DFT results

| compound | case | theory | remark | BE(C 1s) relative to E_vac of the surface prior to adsorption (single-line experimental calibration) [eV] |
|---|---|---|---|---|
| amorphous HfO2 with 6.7 OH per nm² | C atom (bonded to 2 H and O, and to O of the surface) of intact adsorbed HCHO, coverage 0.84 per nm² | HSE06 ΔSCF on r²SCAN+rVV10 geometries | its lab check passed, but had no case like this; one small patch, and a learned potential made the glass; at best metastable, as a reacted form is lower; a bond of the surface opens | 293.21 |
| a-SiO2 carrying 2.1 trimethylsilyloxy groups and 2.1 OH per square nanometre | surface C atom (bonded to 3 H, and to O of the adsorbate; 0.1 Å above the adsorbate-free surface's top heavy atom) beside reacted atomic O (turned into CH3O (with CH3 from the slab, on Si)), adsorbed at a surface density of 0.69 × 10¹⁴ per cm² | HSE06 ΔSCF on r²SCAN+rVV10 geometries | its lab check passed, but had no case like this; one small patch, and a learned potential made the glass; the surface is metastable, as it has a lower form; other products may be lower | 291.28 |